First-principles data

| compound | symmetry | case | theory | remark | direct multiphonon-emission cross section for conduction-band electron capture at 300 K, q = +3 [cm²] |
|---|---|---|---|---|---|
| monoclinic HfO2 | P21/c | As on O's site, on the O site with 3 Hf neighbours at a mean 2.08 Å, net spin 0 μB at charge +3 and 1 μB at charge +2, in a metastable form at charge +3 | r2SCAN + one-dimensional multiphonon theory with HSE06 coupling | it has rearranged away from the named sites; one charge is never the lowest (negative U); other routes probably dominate; depends on where the coupling is taken; such values missed their lab check badly, and real capture can be far faster | 1.1e-16 |